Relaxed structures from a DFT study of the etch step (*N)2(*NH)Si(NH2) + HF(g) → (*N)(*NH)SiF(NH2) + *NH (HF breaking the Si-N back bond (to *N)) on amorphous Si3N4 with 4.3 NH2 and 4.3 NH per nm²

They can include metastable forms, forms that only their symmetry keeps from distorting, and reference structures, such as a clean host or a free molecule. Many lattices were held, and may come from another functional. Learned potentials proposed many of the starting structures, and made any amorphous part.

A slab (1 F, 29 H, 46 N and 31 Si atoms), relaxed in r2SCAN+rVV10 with the first 39 atoms held:
107
Lattice="10.7284 0 0 0.5929 10.8538 0 0 0 22.5" pbc="T T F"
H 2.188 4.547 6
H 5.754 2.33 6.18
H 10.494 4.261 6.169
H 3.997 7.335 6.398
H 6.981 8.052 6.418
H 3.483 2.948 6.589
H 6.258 10.457 6.727
H 5.228 4.859 6.786
Si 1.007 4.577 6.898
H 1.956 8.568 7.009
H 10.335 1.802 7.179
N 3.734 6.919 7.282
Si 5.192 1.868 7.478
N 3.711 2.662 7.536
N 8.811 6.255 7.483
H 2.967 10.382 7.474
N 5.474 0.144 7.553
H 8.732 0.884 7.606
H 11.187 8.916 7.608
N 0.959 6.191 7.706
Si 7.428 7.49 7.714
N 8.138 0.096 7.828
Si 4.791 5.75 7.882
Si 2.231 7.385 7.867
N 10.335 8.554 8.019
N 1.193 3.546 8.275
Si 10.277 6.88 8.401
N 3.258 10.443 8.433
Si 10.619 2.415 8.501
N 6.178 6.616 8.522
Si 6.697 0.455 8.707
N 6.376 2.136 8.839
Si 2.889 3.427 8.774
Si 9.291 9.658 8.783
Si 8.696 4.95 8.914
N 7.897 8.588 8.904
N 9.094 3.269 8.985
N 3.942 4.813 9.137
N 2.371 7.853 9.543
Si 2.274 0.798 9.619
N 0.554 1.15 9.561
Si 3.493 9.261 9.627
N 9.793 5.967 9.792
Si 7.488 3.031 9.853
N 7.278 4.747 9.905
N 3.088 2.267 10.002
N 4.989 8.632 10.004
Si 6.647 8.913 10.051
Si 6.414 6.204 10.213
N 7.111 10.53 10.338
N 9.658 10.551 10.292
Si 3.914 5.095 10.822
N 3.43 10.555 10.806
Si 10.534 0.286 10.89
Si 1.964 7.066 11.1
N 7.055 7.574 11.115
N 4.989 6.301 11.207
N 2.287 5.344 11.264
Si 10.041 5.744 11.444
N 7.765 2.48 11.486
Si 8.443 10.362 11.483
Si 3.661 2.454 11.631
N 4.636 3.806 11.63
Si 4.688 7.943 11.62
N 0.982 9.693 11.585
N 11.108 7.053 11.767
N 10.522 4.125 11.854
N 3.025 7.994 12.144
N 4.74 1.257 12.215
N 10.476 1.363 12.267
Si 9.416 2.78 12.306
N 8.998 8.895 12.316
Si 4.38 10.702 12.259
Si 1.471 4.266 12.404
Si 10.657 8.596 12.394
H 5.061 4.116 12.5
N 8.707 6.027 12.548
Si 6.437 1.745 12.584
N 2.222 2.696 12.58
Si 7.95 7.582 12.554
N 5.256 9.268 12.592
Si 2.149 9.38 12.829
N 7.392 0.369 12.877
H 7.335 5.292 12.967
Si 1.266 1.402 13.225
N 2.946 10.838 13.312
F 6.483 5.221 13.461
H 9.029 5.686 13.456
H 5.777 9.116 13.452
H 7.945 10.69 13.732
N 8.987 3.203 13.926
N 0.854 8.836 13.859
N 1.631 4.991 13.951
N 6.176 2.587 14.05
H 1.456 5.979 14.064
N 7.209 7.82 14.094
H 6.656 3.454 14.241
H 5.206 2.66 14.326
H 8.406 2.536 14.426
H 9.827 3.345 14.48
H 6.741 7.04 14.534
H 0.949 8.178 14.62
N 0.777 1.827 14.831
H 1.398 4.453 14.773
H 7.759 8.344 14.76
H 10.708 1.292 15.158
H 1.525 1.71 15.506

A slab (1 F, 29 H, 46 N and 31 Si atoms), relaxed in r2SCAN+rVV10 with the first 39 atoms held:
107
Lattice="10.7284 0 0 0.5929 10.8538 0 0 0 22.5" pbc="T T F"
H 2.188 4.547 6
H 5.754 2.33 6.18
H 10.494 4.261 6.169
H 3.997 7.335 6.398
H 6.981 8.052 6.418
H 3.483 2.948 6.589
H 6.258 10.457 6.727
H 5.228 4.859 6.786
Si 1.007 4.577 6.898
H 1.956 8.568 7.009
H 10.335 1.802 7.179
N 3.734 6.919 7.282
Si 5.192 1.868 7.478
N 3.711 2.662 7.536
N 8.811 6.255 7.483
H 2.967 10.382 7.474
N 5.474 0.144 7.553
H 8.732 0.884 7.606
H 11.187 8.916 7.608
N 0.959 6.191 7.706
Si 7.428 7.49 7.714
N 8.138 0.096 7.828
Si 4.791 5.75 7.882
Si 2.231 7.385 7.867
N 10.335 8.554 8.019
N 1.193 3.546 8.275
Si 10.277 6.88 8.401
N 3.258 10.443 8.433
Si 10.619 2.415 8.501
N 6.178 6.616 8.522
Si 6.697 0.455 8.707
N 6.376 2.136 8.839
Si 2.889 3.427 8.774
Si 9.291 9.658 8.783
Si 8.696 4.95 8.914
N 7.897 8.588 8.904
N 9.094 3.269 8.985
N 3.942 4.813 9.137
N 2.371 7.853 9.543
Si 2.268 0.799 9.624
N 0.544 1.157 9.577
Si 3.478 9.261 9.632
Si 7.468 3.058 9.793
N 9.815 5.944 9.782
N 7.272 4.754 9.89
N 3.094 2.264 10.002
N 4.976 8.638 9.99
Si 6.628 8.916 10.039
Si 6.405 6.217 10.22
N 7.101 10.535 10.336
N 9.64 10.575 10.303
Si 3.921 5.08 10.825
N 3.411 10.556 10.813
Si 10.525 0.293 10.914
Si 1.985 7.061 11.097
N 7.017 7.594 11.111
N 4.976 6.299 11.193
N 2.299 5.338 11.264
Si 10.064 5.765 11.456
Si 8.426 10.297 11.483
Si 3.65 2.456 11.644
N 7.643 2.702 11.598
N 4.638 3.794 11.638
Si 4.706 7.942 11.616
N 0.962 9.705 11.615
N 0.404 7.069 11.729
N 10.57 4.138 11.842
H 7.34 3.648 11.936
N 3.034 8 12.136
N 4.707 1.238 12.236
N 10.466 1.368 12.304
N 8.986 8.859 12.323
Si 4.352 10.677 12.271
Si 9.571 2.834 12.414
H 5.156 4.16 12.449
Si 1.508 4.268 12.421
Si 10.651 8.573 12.405
Si 7.938 7.525 12.548
N 2.208 2.675 12.576
N 8.821 6.082 12.557
N 5.256 9.271 12.585
Si 6.344 1.679 12.678
N 7.342 0.327 12.834
Si 2.137 9.357 12.847
H 8.16 5.36 12.881
F 6.607 4.897 13.15
Si 1.292 1.378 13.3
N 2.942 10.809 13.34
H 5.798 9.097 13.43
H 7.782 0.123 13.72
N 0.849 8.794 13.868
N 9.158 3.181 14.028
H 6.406 3.559 14.038
N 1.655 4.952 13.977
N 7.041 7.658 14.017
N 6.276 2.538 14.147
H 1.332 5.891 14.154
H 6.584 6.776 14.244
H 9.222 4.163 14.271
H 8.316 2.779 14.437
H 0.944 8.123 14.617
H 5.42 2.362 14.662
H 1.56 4.345 14.78
H 7.59 7.964 14.811
N 0.875 1.692 14.918
H 10.692 2.089 15.109
H 1.168 1.014 15.605

A slab (1 F, 29 H, 46 N and 31 Si atoms), relaxed in r2SCAN+rVV10 with the first 39 atoms held:
107
Lattice="10.7284 0 0 0.5929 10.8538 0 0 0 22.5" pbc="T T F"
H 2.188 4.547 6
H 5.754 2.33 6.18
H 10.494 4.261 6.169
H 3.997 7.335 6.398
H 6.981 8.052 6.418
H 3.483 2.948 6.589
H 6.258 10.457 6.727
H 5.228 4.859 6.786
Si 1.007 4.577 6.898
H 1.956 8.568 7.009
H 10.335 1.802 7.179
N 3.734 6.919 7.282
Si 5.192 1.868 7.478
N 3.711 2.662 7.536
N 8.811 6.255 7.483
H 2.967 10.382 7.474
N 5.474 0.144 7.553
H 8.732 0.884 7.606
H 11.187 8.916 7.608
N 0.959 6.191 7.706
Si 7.428 7.49 7.714
N 8.138 0.096 7.828
Si 4.791 5.75 7.882
Si 2.231 7.385 7.867
N 10.335 8.554 8.019
N 1.193 3.546 8.275
Si 10.277 6.88 8.401
N 3.258 10.443 8.433
Si 10.619 2.415 8.501
N 6.178 6.616 8.522
Si 6.697 0.455 8.707
N 6.376 2.136 8.839
Si 2.889 3.427 8.774
Si 9.291 9.658 8.783
Si 8.696 4.95 8.914
N 7.897 8.588 8.904
N 9.094 3.269 8.985
N 3.942 4.813 9.137
N 2.371 7.853 9.543
Si 2.266 0.799 9.622
N 0.543 1.156 9.58
Si 3.476 9.26 9.632
Si 7.475 3.054 9.807
N 9.82 5.939 9.778
N 7.272 4.752 9.89
N 3.087 2.266 10.003
N 4.973 8.638 9.991
Si 6.625 8.918 10.034
Si 6.407 6.213 10.218
N 7.103 10.533 10.336
N 9.642 10.57 10.3
Si 3.927 5.076 10.83
N 3.407 10.555 10.811
Si 10.526 0.283 10.911
Si 1.987 7.054 11.093
N 7.007 7.599 11.107
N 4.985 6.293 11.205
N 2.303 5.33 11.265
Si 10.064 5.744 11.451
Si 8.43 10.29 11.477
Si 3.663 2.458 11.634
N 7.685 2.681 11.599
N 4.649 3.791 11.637
Si 4.711 7.941 11.617
N 0.96 9.692 11.605
N 0.406 7.053 11.727
N 10.557 4.104 11.829
H 7.329 3.604 11.996
N 3.035 7.995 12.134
N 4.701 1.235 12.223
N 10.466 1.353 12.311
N 8.987 8.847 12.312
Si 4.341 10.678 12.273
Si 9.507 2.803 12.397
H 5.247 4.128 12.41
Si 1.491 4.263 12.41
Si 10.651 8.558 12.394
N 8.813 6.075 12.533
Si 7.94 7.516 12.532
N 2.226 2.681 12.584
N 5.248 9.275 12.591
N 7.372 0.301 12.845
Si 6.317 1.602 12.755
H 8.146 5.351 12.84
Si 2.133 9.352 12.84
F 6.71 4.686 13.112
Si 1.282 1.394 13.251
N 2.921 10.815 13.329
H 5.785 9.104 13.439
H 7.733 0.01 13.741
N 0.842 8.796 13.863
N 8.948 3.067 14
N 1.645 4.994 13.955
H 1.389 5.97 14.023
N 7.027 7.621 13.997
H 8.313 3.861 14.069
H 6.557 6.738 14.196
N 6.106 2.248 14.299
H 5.311 2.856 14.442
H 0.937 8.126 14.613
H 6.931 2.644 14.729
H 9.719 3.171 14.652
H 1.291 4.472 14.746
N 0.784 1.859 14.838
H 7.581 7.876 14.805
H 10.79 1.265 15.231
H 1.555 1.891 15.497

A slab (1 F, 29 H, 46 N and 31 Si atoms), relaxed in r2SCAN+rVV10 with the first 39 atoms held:
107
Lattice="10.7284 0 0 0.5929 10.8538 0 0 0 22.5" pbc="T T F"
H 2.188 4.547 6
H 5.754 2.33 6.18
H 10.494 4.261 6.169
H 3.997 7.335 6.398
H 6.981 8.052 6.418
H 3.483 2.948 6.589
H 6.258 10.457 6.727
H 5.228 4.859 6.786
Si 1.007 4.577 6.898
H 1.956 8.568 7.009
H 10.335 1.802 7.179
N 3.734 6.919 7.282
Si 5.192 1.868 7.478
N 3.711 2.662 7.536
N 8.811 6.255 7.483
H 2.967 10.382 7.474
N 5.474 0.144 7.553
H 8.732 0.884 7.606
H 11.187 8.916 7.608
N 0.959 6.191 7.706
Si 7.428 7.49 7.714
N 8.138 0.096 7.828
Si 4.791 5.75 7.882
Si 2.231 7.385 7.867
N 10.335 8.554 8.019
N 1.193 3.546 8.275
Si 10.277 6.88 8.401
N 3.258 10.443 8.433
Si 10.619 2.415 8.501
N 6.178 6.616 8.522
Si 6.697 0.455 8.707
N 6.376 2.136 8.839
Si 2.889 3.427 8.774
Si 9.291 9.658 8.783
Si 8.696 4.95 8.914
N 7.897 8.588 8.904
N 9.094 3.269 8.985
N 3.942 4.813 9.137
N 2.371 7.853 9.543
Si 2.236 0.788 9.623
N 0.518 1.139 9.576
Si 3.467 9.255 9.626
Si 7.532 3.031 9.788
N 9.806 5.944 9.782
N 7.256 4.733 9.865
N 3.077 2.244 10.011
N 4.954 8.611 10.011
Si 6.619 8.906 10.035
Si 6.422 6.19 10.211
N 7.04 10.534 10.341
N 9.595 10.561 10.328
Si 3.943 5.05 10.837
N 3.346 10.529 10.817
Si 10.489 0.277 10.922
Si 1.952 7.048 11.084
N 7.028 7.578 11.084
N 8.082 2.542 11.341
N 2.324 5.336 11.275
N 5.019 6.25 11.261
Si 10.048 5.736 11.448
Si 8.337 10.4 11.505
N 4.651 3.725 11.619
Si 4.655 7.904 11.614
N 0.902 9.672 11.618
Si 3.638 2.4 11.657
N 11.093 7.06 11.708
N 10.614 4.142 11.852
H 7.324 2.543 12.014
N 2.983 7.968 12.152
N 10.494 1.353 12.31
Si 9.538 2.828 12.279
N 8.9 8.9 12.349
Si 4.198 10.591 12.309
N 4.535 1.142 12.387
Si 1.524 4.274 12.431
Si 10.561 8.558 12.374
H 5.094 3.98 12.494
N 8.738 6.04 12.509
Si 7.899 7.513 12.53
N 2.218 2.675 12.612
N 5.19 9.221 12.604
N 7.262 0.387 12.938
Si 2.032 9.301 12.873
H 8.596 5.317 13.216
Si 1.25 1.389 13.268
N 2.817 10.748 13.378
Si 5.818 1.094 13.5
H 5.656 9.043 13.487
H 7.843 0.079 13.713
N 8.925 3.291 13.83
F 6.071 2.65 13.873
N 0.736 8.737 13.872
N 1.726 5.022 13.964
H 1.567 6.019 14.014
N 7.018 7.623 14.035
H 8.106 2.828 14.199
H 6.41 6.833 14.237
H 9.647 3.327 14.542
H 0.807 8.028 14.587
H 1.35 4.546 14.774
H 7.647 7.724 14.825
N 0.765 1.898 14.851
N 5.483 0.346 14.993
H 6.337 10.234 15.129
H 10.778 1.315 15.271
H 4.631 0.557 15.49
H 1.535 1.97 15.507

A slab (1 F, 29 H, 46 N and 31 Si atoms), relaxed in r2SCAN+rVV10 with the first 39 atoms held:
107
Lattice="10.7284 0 0 0.5929 10.8538 0 0 0 22.5" pbc="T T F"
H 2.188 4.547 6
H 5.754 2.33 6.18
H 10.494 4.261 6.169
H 3.997 7.335 6.398
H 6.981 8.052 6.418
H 3.483 2.948 6.589
H 6.258 10.457 6.727
H 5.228 4.859 6.786
Si 1.007 4.577 6.898
H 1.956 8.568 7.009
H 10.335 1.802 7.179
N 3.734 6.919 7.282
Si 5.192 1.868 7.478
N 3.711 2.662 7.536
N 8.811 6.255 7.483
H 2.967 10.382 7.474
N 5.474 0.144 7.553
H 8.732 0.884 7.606
H 11.187 8.916 7.608
N 0.959 6.191 7.706
Si 7.428 7.49 7.714
N 8.138 0.096 7.828
Si 4.791 5.75 7.882
Si 2.231 7.385 7.867
N 10.335 8.554 8.019
N 1.193 3.546 8.275
Si 10.277 6.88 8.401
N 3.258 10.443 8.433
Si 10.619 2.415 8.501
N 6.178 6.616 8.522
Si 6.697 0.455 8.707
N 6.376 2.136 8.839
Si 2.889 3.427 8.774
Si 9.291 9.658 8.783
Si 8.696 4.95 8.914
N 7.897 8.588 8.904
N 9.094 3.269 8.985
N 3.942 4.813 9.137
N 2.371 7.853 9.543
Si 2.256 0.795 9.612
N 0.536 1.137 9.557
Si 3.475 9.261 9.639
Si 7.494 3.032 9.845
N 9.79 5.979 9.784
N 7.278 4.751 9.903
N 3.07 2.262 9.999
N 4.977 8.64 9.988
Si 6.625 8.933 10.009
Si 6.405 6.204 10.217
N 7.1 10.534 10.343
N 9.647 10.519 10.301
Si 3.926 5.074 10.827
N 3.4 10.565 10.813
Si 10.524 0.258 10.887
Si 2.006 7.067 11.115
N 4.996 6.273 11.225
N 6.932 7.642 11.151
N 2.312 5.331 11.299
Si 10.046 5.759 11.438
N 7.786 2.463 11.464
Si 8.432 10.296 11.493
Si 3.651 2.436 11.622
N 4.642 3.771 11.605
Si 4.793 7.947 11.63
N 0.965 9.673 11.604
N 10.515 4.115 11.771
N 0.416 7.038 11.757
N 3.086 8.015 12.138
N 4.727 1.245 12.232
N 10.465 1.355 12.256
Si 9.431 2.782 12.262
N 8.975 8.812 12.295
Si 4.337 10.698 12.277
Si 1.425 4.236 12.369
Si 10.645 8.554 12.406
Si 6.444 1.732 12.534
H 5.106 3.99 12.485
N 8.763 6.048 12.532
N 2.21 2.689 12.585
Si 7.897 7.499 12.566
N 5.228 9.285 12.694
Si 2.139 9.344 12.84
N 7.266 0.262 12.872
H 6.189 9.579 12.863
H 8.409 5.256 13.059
Si 1.251 1.374 13.213
N 2.909 10.823 13.327
H 7.769 0.141 13.748
N 6.232 2.828 13.825
N 9.063 3.249 13.89
N 0.855 8.788 13.862
N 1.284 4.816 14.007
N 6.98 7.418 14.002
H 0.876 5.743 14.081
H 7.033 3.344 14.167
H 6.254 8.074 14.247
H 9.806 3.822 14.283
H 8.836 2.499 14.54
H 5.561 2.597 14.543
H 2.158 4.819 14.523
H 0.936 8.147 14.638
H 7.444 7.053 14.821
N 0.753 1.606 14.884
H 0.656 2.587 15.139
H 10.091 0.965 15.157
F 9.143 0.689 15.339
H 1.44 1.188 15.505

A slab (1 F, 29 H, 46 N and 31 Si atoms), relaxed in r2SCAN+rVV10 with the first 39 atoms held:
107
Lattice="10.7284 0 0 0.5929 10.8538 0 0 0 22.5" pbc="T T F"
H 2.188 4.547 6
H 5.754 2.33 6.18
H 10.494 4.261 6.169
H 3.997 7.335 6.398
H 6.981 8.052 6.418
H 3.483 2.948 6.589
H 6.258 10.457 6.727
H 5.228 4.859 6.786
Si 1.007 4.577 6.898
H 1.956 8.568 7.009
H 10.335 1.802 7.179
N 3.734 6.919 7.282
Si 5.192 1.868 7.478
N 3.711 2.662 7.536
N 8.811 6.255 7.483
H 2.967 10.382 7.474
N 5.474 0.144 7.553
H 8.732 0.884 7.606
H 11.187 8.916 7.608
N 0.959 6.191 7.706
Si 7.428 7.49 7.714
N 8.138 0.096 7.828
Si 4.791 5.75 7.882
Si 2.231 7.385 7.867
N 10.335 8.554 8.019
N 1.193 3.546 8.275
Si 10.277 6.88 8.401
N 3.258 10.443 8.433
Si 10.619 2.415 8.501
N 6.178 6.616 8.522
Si 6.697 0.455 8.707
N 6.376 2.136 8.839
Si 2.889 3.427 8.774
Si 9.291 9.658 8.783
Si 8.696 4.95 8.914
N 7.897 8.588 8.904
N 9.094 3.269 8.985
N 3.942 4.813 9.137
N 2.371 7.853 9.543
Si 2.268 0.799 9.617
N 0.545 1.139 9.558
Si 3.482 9.263 9.632
Si 7.495 3.035 9.837
N 9.798 5.965 9.784
N 7.275 4.744 9.894
N 3.09 2.266 10.002
N 4.978 8.635 9.995
Si 6.635 8.918 10.038
Si 6.417 6.203 10.214
N 7.104 10.533 10.342
N 9.648 10.523 10.314
Si 3.915 5.091 10.82
N 3.423 10.564 10.812
Si 10.535 0.262 10.896
Si 1.962 7.064 11.104
N 7.024 7.592 11.101
N 4.997 6.289 11.221
N 2.291 5.336 11.277
Si 10.023 5.748 11.443
N 7.778 2.48 11.47
Si 8.428 10.325 11.505
Si 3.648 2.462 11.635
N 4.641 3.806 11.642
Si 4.701 7.943 11.612
N 0.962 9.671 11.608
N 10.501 4.116 11.807
N 11.103 7.047 11.758
N 3.033 7.99 12.14
N 4.735 1.277 12.249
N 10.501 1.35 12.262
Si 9.454 2.751 12.284
Si 4.372 10.704 12.268
Si 1.426 4.246 12.378
Si 10.633 8.569 12.424
N 8.954 8.854 12.371
Si 6.449 1.76 12.52
N 8.731 6.037 12.526
N 2.212 2.705 12.576
H 4.884 4.182 12.559
Si 7.896 7.514 12.556
N 5.262 9.28 12.583
Si 2.139 9.355 12.84
N 7.384 0.381 12.886
H 8.434 5.305 13.155
Si 1.283 1.39 13.265
N 2.938 10.817 13.326
H 5.734 9.089 13.464
H 7.888 10.674 13.722
N 0.857 8.798 13.873
N 6.32 2.763 13.973
N 9.106 3.079 13.966
N 1.341 4.856 14.005
N 6.986 7.601 14.023
H 5.802 4.041 14.094
H 0.965 5.796 14.072
F 5.393 5.018 14.209
H 6.383 6.796 14.204
H 7.294 2.946 14.282
H 9.711 3.822 14.31
H 9.333 2.262 14.532
H 2.24 4.848 14.48
H 0.959 8.139 14.632
H 5.819 2.25 14.696
H 7.551 7.768 14.847
N 0.85 1.695 14.901
H 0.874 2.668 15.186
H 1.359 1.126 15.563

A slab (1 F, 29 H, 46 N and 31 Si atoms), relaxed in r2SCAN+rVV10 with the first 39 atoms held:
107
Lattice="10.7284 0 0 0.5929 10.8538 0 0 0 22.5" pbc="T T F"
H 2.188 4.547 6
H 5.754 2.33 6.18
H 10.494 4.261 6.169
H 3.997 7.335 6.398
H 6.981 8.052 6.418
H 3.483 2.948 6.589
H 6.258 10.457 6.727
H 5.228 4.859 6.786
Si 1.007 4.577 6.898
H 1.956 8.568 7.009
H 10.335 1.802 7.179
N 3.734 6.919 7.282
Si 5.192 1.868 7.478
N 3.711 2.662 7.536
N 8.811 6.255 7.483
H 2.967 10.382 7.474
N 5.474 0.144 7.553
H 8.732 0.884 7.606
H 11.187 8.916 7.608
N 0.959 6.191 7.706
Si 7.428 7.49 7.714
N 8.138 0.096 7.828
Si 4.791 5.75 7.882
Si 2.231 7.385 7.867
N 10.335 8.554 8.019
N 1.193 3.546 8.275
Si 10.277 6.88 8.401
N 3.258 10.443 8.433
Si 10.619 2.415 8.501
N 6.178 6.616 8.522
Si 6.697 0.455 8.707
N 6.376 2.136 8.839
Si 2.889 3.427 8.774
Si 9.291 9.658 8.783
Si 8.696 4.95 8.914
N 7.897 8.588 8.904
N 9.094 3.269 8.985
N 3.942 4.813 9.137
N 2.371 7.853 9.543
Si 2.256 0.795 9.615
N 0.535 1.134 9.56
Si 3.483 9.259 9.626
Si 7.496 3.03 9.839
N 9.799 5.967 9.786
N 7.273 4.74 9.888
N 3.069 2.261 10
N 4.979 8.631 9.997
Si 6.64 8.916 10.038
Si 6.426 6.198 10.215
N 7.102 10.53 10.343
N 9.644 10.514 10.317
Si 3.917 5.095 10.824
N 3.412 10.555 10.811
Si 10.521 0.267 10.897
Si 1.962 7.064 11.098
N 7.034 7.59 11.099
N 5.013 6.281 11.244
N 2.289 5.343 11.261
Si 10.035 5.745 11.446
N 7.787 2.464 11.46
Si 8.422 10.335 11.513
Si 3.646 2.45 11.626
N 4.622 3.795 11.607
Si 4.707 7.939 11.61
N 0.97 9.687 11.616
N 10.528 4.113 11.804
N 11.11 7.056 11.758
N 3.038 7.984 12.141
N 4.744 1.268 12.22
Si 4.402 10.701 12.23
N 10.472 1.357 12.265
Si 9.433 2.784 12.278
Si 1.451 4.263 12.393
Si 10.639 8.576 12.426
N 8.961 8.86 12.377
Si 6.451 1.778 12.545
H 5.078 4.006 12.493
N 8.717 6.015 12.5
Si 7.92 7.505 12.544
N 2.215 2.696 12.59
N 5.266 9.273 12.582
Si 2.151 9.354 12.833
N 7.38 0.387 12.897
Si 1.247 1.408 13.23
H 8.608 5.335 13.247
N 2.967 10.825 13.321
H 5.762 9.118 13.456
H 7.851 10.678 13.728
N 6.179 2.877 13.828
N 9.034 3.228 13.91
N 0.87 8.811 13.875
N 1.443 4.97 13.963
H 1.575 5.969 14.038
N 7.036 7.635 14.031
H 6.95 3.41 14.207
H 6.416 6.868 14.269
H 9.873 3.564 14.382
H 8.666 2.464 14.468
H 5.472 2.63 14.509
H 0.954 8.152 14.637
H 3.079 0.215 14.728
H 1.914 4.475 14.705
N 0.787 1.764 14.844
H 7.607 7.849 14.84
H 10.72 1.236 15.182
F 3.593 0.515 15.514
H 1.544 1.668 15.515

A slab (1 F, 29 H, 46 N and 31 Si atoms), relaxed in r2SCAN+rVV10 with the first 39 atoms held:
107
Lattice="10.7284 0 0 0.5929 10.8538 0 0 0 22.5" pbc="T T F"
H 2.188 4.547 6
H 5.754 2.33 6.18
H 10.494 4.261 6.169
H 3.997 7.335 6.398
H 6.981 8.052 6.418
H 3.483 2.948 6.589
H 6.258 10.457 6.727
H 5.228 4.859 6.786
Si 1.007 4.577 6.898
H 1.956 8.568 7.009
H 10.335 1.802 7.179
N 3.734 6.919 7.282
Si 5.192 1.868 7.478
N 3.711 2.662 7.536
N 8.811 6.255 7.483
H 2.967 10.382 7.474
N 5.474 0.144 7.553
H 8.732 0.884 7.606
H 11.187 8.916 7.608
N 0.959 6.191 7.706
Si 7.428 7.49 7.714
N 8.138 0.096 7.828
Si 4.791 5.75 7.882
Si 2.231 7.385 7.867
N 10.335 8.554 8.019
N 1.193 3.546 8.275
Si 10.277 6.88 8.401
N 3.258 10.443 8.433
Si 10.619 2.415 8.501
N 6.178 6.616 8.522
Si 6.697 0.455 8.707
N 6.376 2.136 8.839
Si 2.889 3.427 8.774
Si 9.291 9.658 8.783
Si 8.696 4.95 8.914
N 7.897 8.588 8.904
N 9.094 3.269 8.985
N 3.942 4.813 9.137
N 2.371 7.853 9.543
Si 2.264 0.797 9.611
N 0.542 1.136 9.555
Si 3.481 9.26 9.633
Si 7.493 3.037 9.833
N 9.807 5.952 9.792
N 7.268 4.742 9.881
N 3.073 2.264 10.001
N 4.978 8.644 10.019
Si 6.639 8.916 10.036
Si 6.423 6.204 10.219
N 7.097 10.534 10.339
N 9.639 10.538 10.308
Si 3.913 5.098 10.821
N 3.415 10.563 10.807
Si 10.532 0.251 10.88
Si 1.956 7.069 11.105
N 7.025 7.598 11.092
N 5.005 6.282 11.232
N 2.284 5.343 11.271
N 7.795 2.489 11.47
Si 10.009 5.752 11.467
Si 8.416 10.35 11.502
Si 3.65 2.452 11.625
N 4.629 3.796 11.606
Si 4.717 7.935 11.628
N 0.962 9.666 11.59
N 11.1 7.054 11.766
N 10.506 4.113 11.877
N 3.036 7.986 12.148
N 4.733 1.265 12.232
Si 9.447 2.744 12.225
N 10.497 1.339 12.255
Si 4.378 10.699 12.25
Si 1.464 4.273 12.412
Si 10.613 8.581 12.413
N 8.937 8.883 12.353
H 5.054 4.052 12.492
N 8.684 6.029 12.489
Si 6.432 1.797 12.56
N 2.218 2.7 12.588
Si 7.892 7.521 12.556
N 5.279 9.277 12.607
Si 2.135 9.354 12.827
N 7.39 0.417 12.891
Si 1.291 1.381 13.206
N 2.944 10.814 13.308
H 8.574 5.492 13.357
H 5.455 9.058 13.582
H 7.808 10.674 13.689
N 6.182 2.829 13.887
N 0.837 8.836 13.865
N 9.07 2.897 13.989
N 1.61 5.016 13.954
H 1.4 6.005 13.995
N 7.031 7.52 14.045
H 6.72 3.64 14.204
H 8.469 2.12 14.27
H 5.297 2.758 14.366
H 8.577 3.825 14.377
H 9.973 2.751 14.486
H 7.115 6.625 14.535
H 0.907 8.195 14.644
H 7.24 8.266 14.695
N 0.795 1.795 14.827
H 1.216 4.542 14.757
F 7.857 4.871 14.826
H 0.331 1.014 15.287
H 1.588 2.048 15.409

A slab (1 F, 29 H, 46 N and 31 Si atoms), relaxed in r2SCAN+rVV10 with the first 39 atoms held:
107
Lattice="10.7284 0 0 0.5929 10.8538 0 0 0 22.5" pbc="T T F"
H 2.188 4.547 6
H 5.754 2.33 6.18
H 10.494 4.261 6.169
H 3.997 7.335 6.398
H 6.981 8.052 6.418
H 3.483 2.948 6.589
H 6.258 10.457 6.727
H 5.228 4.859 6.786
Si 1.007 4.577 6.898
H 1.956 8.568 7.009
H 10.335 1.802 7.179
N 3.734 6.919 7.282
Si 5.192 1.868 7.478
N 3.711 2.662 7.536
N 8.811 6.255 7.483
H 2.967 10.382 7.474
N 5.474 0.144 7.553
H 8.732 0.884 7.606
H 11.187 8.916 7.608
N 0.959 6.191 7.706
Si 7.428 7.49 7.714
N 8.138 0.096 7.828
Si 4.791 5.75 7.882
Si 2.231 7.385 7.867
N 10.335 8.554 8.019
N 1.193 3.546 8.275
Si 10.277 6.88 8.401
N 3.258 10.443 8.433
Si 10.619 2.415 8.501
N 6.178 6.616 8.522
Si 6.697 0.455 8.707
N 6.376 2.136 8.839
Si 2.889 3.427 8.774
Si 9.291 9.658 8.783
Si 8.696 4.95 8.914
N 7.897 8.588 8.904
N 9.094 3.269 8.985
N 3.942 4.813 9.137
N 2.371 7.853 9.543
Si 2.235 0.788 9.623
N 0.516 1.139 9.577
Si 3.466 9.255 9.626
Si 7.532 3.032 9.787
N 9.806 5.943 9.782
N 7.256 4.733 9.866
N 3.077 2.244 10.011
N 4.953 8.611 10.01
Si 6.619 8.905 10.035
Si 6.422 6.19 10.211
N 7.041 10.533 10.341
N 9.596 10.556 10.328
Si 3.942 5.049 10.837
N 3.344 10.528 10.817
Si 10.489 0.276 10.923
Si 1.952 7.048 11.084
N 7.027 7.578 11.084
N 8.087 2.536 11.334
N 2.324 5.336 11.276
N 5.018 6.25 11.261
Si 10.049 5.736 11.448
Si 8.337 10.396 11.505
N 4.652 3.724 11.62
Si 4.655 7.904 11.612
N 0.902 9.671 11.62
Si 3.637 2.4 11.658
N 11.093 7.061 11.706
N 10.613 4.14 11.849
H 7.332 2.478 12.006
N 2.983 7.968 12.153
N 10.494 1.352 12.311
Si 9.538 2.827 12.278
Si 4.196 10.59 12.309
N 4.534 1.141 12.386
Si 1.522 4.275 12.431
Si 10.56 8.557 12.376
N 8.899 8.898 12.351
H 5.094 3.979 12.494
N 8.741 6.041 12.51
Si 7.897 7.511 12.532
N 2.216 2.675 12.612
N 5.189 9.221 12.603
N 7.261 0.39 12.935
Si 2.031 9.3 12.876
H 8.597 5.315 13.215
Si 1.249 1.389 13.269
N 2.816 10.748 13.38
Si 5.813 1.087 13.502
H 5.65 9.043 13.488
H 7.849 0.095 13.709
N 8.919 3.287 13.828
F 6.06 2.64 13.889
N 0.735 8.734 13.873
N 1.719 5.026 13.963
H 1.576 6.026 14.005
N 7.009 7.614 14.033
H 8.082 2.846 14.18
H 6.393 6.828 14.22
H 9.633 3.296 14.549
H 0.803 8.029 14.593
H 1.329 4.563 14.773
H 7.634 7.702 14.828
N 0.767 1.906 14.851
N 5.479 0.33 14.991
H 6.332 10.218 15.124
H 0.073 1.309 15.288
H 4.63 0.543 15.494
H 1.543 2.008 15.495
